{"formula": "potassium electro-sodalite (Al₃K₄Si₃O₁₂)", "xc": "r2SCAN", "E_form [eV atom⁻¹]": -2.9}
{"formula": "BiCoLa₄", "sg": "C2/c", "xc": "r2SCAN", "E_form [eV atom⁻¹]": -0.4}